Computed values

Compound, Space group, Case, Theory, Remark, Result
C6H28N6S6Ge2, P-1, on the lattice of C6H28N6S6Sn2, GGA-PBEsol, -, average nearest-neighbour interatomic distance 1.266 Å; average Ge-site bond length (4 nearest neighbors) 2.240 Å
MgZn2HgS4 (magnesium zinc mercury sulfide), "I-4, no. 82", -, HSE, -, mass per unit volume 4.569 g/cc; average nearest-neighbour interatomic distance 2.391 Å; cell length a 5.628 Å; length of lattice vector c 11.10 Å; average S-site bond length (4 nearest neighbors) 2.429 Å
Ni5Al4Ge (nickel aluminum germanide), "P4/mmm, no. 123", -, GGA-PBEsol, -, average volume per atom 11.8 A^3/atom
TaV2C2 (tantalum vanadium carbide), "R-3m, no. 166", "(11-20) biaxial strain, ε = +0.8%", BEEF-vdW, -, "near-Fermi-level density of states (DOS, window half-width ≈ 0.2 eV) 0.558 states/eV per atom"
Cs2PdZnBr6 (cesium palladium zinc bromide), "I4/mmm, no. 139", -, DD-r2SCANH, -, calculated band gap 3.14 eV
W3B4 (tungsten boride), "Immm, no. 71", -, DFT-LDA, doubtful: it includes the strain energy of another functional's geometry, formation energy per atom -0.31 eV per atom
TlIrS2, P63/mmc, -, HISS, -, second-order elastic constant C33 100.4 GPa; second-order elastic constant C44 21.50 GPa; Poisson's ratio (Hill) 0.315; longitudinal acoustic velocity (polycrystalline average) 3.730 km/s; transverse acoustic velocity v_T in polycrystalline form 1.937 km/s; Debye temperature from elastic wave velocities 236.9 K
Ba2Sc2O5 (barium scandium oxide), "P4/mmm, no. 123", at 6 gigapascals, HSE, doubtful, harmonic average of the effective mass of holes over crystal directions 1.119 m₀
intermetallic SrNiPdSn2, "P4/nmm, no. 129", -, r²SCAN, -, formation energy per atom -0.58 eV per atom
Ag4CuCl5 (silver copper chloride), "R3m, no. 160", -, vdW-DF-C09, -, electron effective mass m* 0.28 m₀
intermetallic Ir3AgCu4, "Cm, no. 8", "(001) biaxial strain, ε = +1%", r²SCAN, -, average volume per atom 13.6 A^3/atom
HgSb2SeSCl2, "Cm, no. 8", -, r²SCAN, -, average volume per atom 29.0 A^3/atom
C6H9N3S2, "P21, no. 4", "(001) biaxial strain, ε = -2.4%", HSE12, -, electron effective mass m* 2.46 m₀
CaWS4, P2/c, -, PET-MAD-S 1.6 (machine-learned potential), -, lowest zone-center optical phonon frequency (negative if imaginary) 69.18 cm-1
D023 Pd3In, -, +0.5% [001] uniaxial strain, DFT-LDA, "doubtful: the average over energy may be far from the value at the Fermi level itself, and can even change the other way", "near-Fermi-level density of states (DOS, window half-width ≈ 0.2 eV) 0.519 states/eV per atom"
NiPtOCl2, C2/c, -, GGA-PBEsol, -, formation energy per atom -0.47 eV per atom